First-principles data

* In6Pd6Ca (space group C2/m, monoclinic): r2SCAN+D3(BJ)+SOC N(E) within ~0.4 eV of EF 0.451 states/eV per atom
* VTiO4 (space group Pmc21, orthorhombic), (110) facet, film 10.4 angstroms in thickness: hybrid DFT (HSE06) highest spin magnetic moment among all atomic sites 0.816 μ_B
* SnLaSbO6 (space group P312, trigonal): DFT (r2SCAN) volume per atom 14.3 Å3/atom
* Li3SrNb4O12 (space group Im-3), neutral O vacancy, 40-atom cell, from the pure elements: DFT-LDA (remark: doubtful: it includes the strain energy of another functional's geometry) ΔEf 6.84 eV
* Ti2Se (space group C2/m, monoclinic), (100) facet, film 6.9 angstroms in thickness: mBEEF N(E) within ~0.2 eV of EF 1.193 states/eV per atom
* ordered Mg0.25Zn0.75O (space group C2/m, monoclinic), (100) facet, film 11.0 angstroms in thickness: mTASK valence band maximum below the vacuum level 5.45 eV
* Pd2Pt5Mg (space group I4/mmm, tetragonal): SevenNet-0 (machine-learned potential) elastic modulus C44 64.99 GPa, polycrystalline Poisson's ratio ν (Hill average) 0.391, longitudinal sound speed in the polycrystalline material 3.886 km/s, speed of sound (shear waves, polycrystal) 1.645 km/s, Debye temperature derived from elastic moduli 221.3 K
* Zn2SrF6 (space group P-31m, trigonal): HISS theoretical electronic band gap 8.20 eV
* HgSnS2 (space group P-1, triclinic), (110) facet, film 9.2 angstroms in thickness: DFT (r2SCAN) N(E) within ~0.2 eV of EF 0.167 states/eV per atom
* HfV3O8 (space group Cm), neutral V vacancy (site 1 of 3), 36-atom cell: r2SCAN+D3(BJ) N(E) within ~0.4 eV of EF 0.090 states/eV per atom, spin polarization near the Fermi level 78.54 %, total spin magnetic moment of the cell 4 μ_B, highest spin magnetic moment among all atomic sites 0.845 μ_B
* SnAuPd4 (space group C2/m, monoclinic): DFT (r2SCAN) E_form -0.35 eV atom⁻¹
* IrBa (space group P63/mmc, hexagonal), (11-20) facet, film 7.9 angstroms in thickness: DFT (r2SCAN) (remark: doubtful) N(E) within ~0.2 eV of EF 0.597 states/eV per atom
* RhLa2CaS6 (space group R-3, rhombohedral): DFT (r2SCAN) N(E) within ~0.4 eV of EF 0.635 states/eV per atom
* Ni5Co5Fe2 (space group C2/m, monoclinic), neutral Ni on the Co site (NiCo) (next to 5 Co, 2 Fe and 5 Ni), 36-atom supercell: DFT (r2SCAN) N(E) within ~0.4 eV of EF 0.782 states/eV per atom, spin polarization near the Fermi level -65.24 %, total spin magnetic moment of the cell 54.09 μ_B, highest spin magnetic moment among all atomic sites 3.058 μ_B
* Cd2Th (space group P6/mmm, hexagonal), (11-20) facet, film 5.0 angstroms in thickness: HISS WF 3.94 eV
* Ga2Sr3P4 (space group C2/c, monoclinic): DFT (r2SCAN) lattice constant a 13.21 angstrom, b lattice parameter 10.22 angstrom, c-axis lattice parameter 6.659 angstrom